{"compound": "unterminated diamond(001) surface in its 2×1 reconstruction", "system": "neutral Ge atom on C's site, 1.01 nm² surface cell", "method": "r²SCAN+rVV10", "⟨d(Ge–host)⟩, layer 4, between dimer rows [Å]": 1.81, "⟨d(Ge–host)⟩, layer 4, under a dimer row [Å]": 1.75, "average Ge–host bond length for Ge in the sixth atomic layer [Å]": 1.77, "mean germanium–host bond length in the ninth atomic layer [Å]": 1.77}